Calculations on the (010) surface of Ga4NP2As (Cm) (3.7 Å film) with GGA-PBEsol yield a surface energy of 0.56 J/m².
Calculations on Co1 Fe4 Ni1 Pt2(110) (P4mm) (thickness t = 7.5 Å) with MACE-MPA-0 (machine-learned potential) yield a surface energy of 2.11 J/m².
With HSE, we obtain for Cu1 Ni3 Sb1 Sn2(010) (Cm) (thickness t = 9.9 Å) (remark: doubtful: it includes the strain energy of another functional's geometry) a surface energy of 1.33 J/m².
Calculations on Au1 Cu1 Rh1 Zn1(110) (F-43m) (thickness t = 6.4 Å) with HSE12s (remark: doubtful: it includes the strain energy of another functional's geometry) yield a surface energy of 1.42 J/m².
With HSE, we obtain for Ge1 Ni1 V1(010) (P21/m) (thickness t = 8.1 Å) (remark: doubtful: it includes the strain energy of another functional's geometry) a surface energy of 2.23 J/m².
Calculations on the (100) surface of Cs2MnF2Cl4 (I4/mmm) (6.9 Å film) with HSE yield a surface energy of 0.08 J/m².
With HSE12s, we obtain for Ag1 Au2 Sr1 Zn2(10-10) (P-3m1) (thickness t = 15.4 Å) (remark: doubtful: it includes the strain energy of another functional's geometry) a surface energy of 0.93 J/m².
With r2SCAN+SOC, we obtain for Ga4 La1 Ti2(100) (I4/mmm) (thickness t = 13.7 Å) (remark: doubtful: it includes the strain energy of another functional's geometry) a surface energy of 1.43 J/m².
With r2SCAN+SOC, we obtain for Ca1 N2 Ta1(10-10) (R-3m) (thickness t = 9.1 Å) a surface energy of 2.22 J/m².
With AM05, we obtain for Ag3 Mg1(0001) (P63/mmc) (thickness t = 4.7 Å) (remark: doubtful: it includes the strain energy of another functional's geometry) a surface energy of 0.99 J/m².
Calculations on I5 Na4 Tl1(010) (Immm) (thickness t = 13.2 Å) with r2SCAN+SOC (remark: doubtful: it includes the strain energy of another functional's geometry) yield a surface energy of 0.10 J/m².
With HSE, we obtain for C1 O3 Sr1(010) (P21/m) (thickness t = 5.1 Å) a surface energy of 0.66 J/m².
With r²SCAN, we obtain for Hf1 N1 Zr1(11-20) (P3m1) (thickness t = 4.8 Å) a surface energy of 2.20 J/m².
Calculations on the (010) surface of Lu2Zr2O7 (C2/m) (9.2 Å film) with r²SCAN yield a surface energy of 1.36 J/m².
Calculations on Ca1 Ga2 Ni1(110) (Cmcm) (thickness t = 3.7 Å) with vdW-DF (remark: doubtful: it includes the strain energy of another functional's geometry) yield a surface energy of 1.01 J/m².
Calculations on F6 Ga1 In1 Mn1(11-20) (P312) (thickness t = 5.4 Å) with r2SCAN+rVV10 (remark: doubtful: it includes the strain energy of another functional's geometry) yield a surface energy of 0.32 J/m².
With GGA-PBEsol, we obtain for the (010) surface of BaHOCl (Pnma) (4.8 Å film) a surface energy of 0.20 J/m².
With r²SCAN, we obtain for Br3 Cs1 In1(110) (Fm-3m) (thickness t = 12.1 Å) a surface energy of 0.13 J/m².
Calculations on Al1 Cu2 Pt1(010) (C2/m) (thickness t = 8.3 Å) with GGA-PBEsol yield a surface energy of 2.01 J/m².
With GGA-PBEsol, we obtain for Bi1 F6 Rb1(11-20) (R-3) (thickness t = 3.9 Å) a surface energy of 0.08 J/m².
Calculations on Au2 Ba1 Ge1 Te4(010) (I222) (thickness t = 7.9 Å) with r²SCAN yield a surface energy of 0.16 J/m².
With GGA-PBEsol, we obtain for Li1 O6 Ru1 Sr2(100) (I4/m) (thickness t = 8.2 Å) (remark: doubtful: the cells may differ in a second way, such as a distortion that only some of them made, so their differences needn't come from the stated change) a surface energy of 1.03 J/m².
Calculations on the (110) surface of ScZr2Co (Pnma) (7.6 Å film) with HSE (remark: doubtful: it includes the strain energy of another functional's geometry) yield a surface energy of 1.77 J/m².
With HSEsol, we obtain for Ga2 N1 Sc6(111) (Fm-3m) (thickness t = 20.1 Å) (remark: doubtful: it includes the strain energy of another functional's geometry) a surface energy of 1.39 J/m².
With r2SCAN+SOC, we obtain for Bi1 Ca2 Pd2(010) (C2/c) (thickness t = 5.6 Å) a surface energy of 0.76 J/m².
With SevenNet-l3i5 (machine-learned potential), we obtain for Co1 Pd1 V2(110) (P4/mmm) (thickness t = 5.5 Å) a surface energy of 2.35 J/m².
With HSE12s+SOC, we obtain for Hf1 N2 Ti2(010) (Immm) (thickness t = 8.2 Å) (remark: doubtful: it includes the strain energy of another functional's geometry) a surface energy of 2.02 J/m².
Calculations on Cd3 S2 Te3 Zn2(11-20) (R3m) (thickness t = 4.3 Å) with HSE12s (remark: doubtful: it includes the strain energy of another functional's geometry) yield a surface energy of 0.16 J/m².
Calculations on Co6 Ti7(10-11) (R-3m) (thickness t = 8.3 Å) with GGA-PBEsol yield a surface energy of 2.82 J/m².
Calculations on the (10-10) surface of NiAuSn6 (R-3) (3.7 Å film) with HSE (remark: doubtful: it includes the strain energy of another functional's geometry) yield a surface energy of 0.47 J/m².
Calculations on Cu1 La2 Pd2(100) (Immm) (thickness t = 9.1 Å) with HSE (remark: doubtful: it includes the strain energy of another functional's geometry) yield a surface energy of 1.05 J/m².
With MACE-MPA-0 (machine-learned potential), we obtain for the (100) surface of Ag2In2Sn (P4/mbm) (12.3 Å film) (remark: doubtful: the cells may differ in a second way, such as a distortion that only some of them made, so their differences needn't come from the stated change) a surface energy of 0.43 J/m².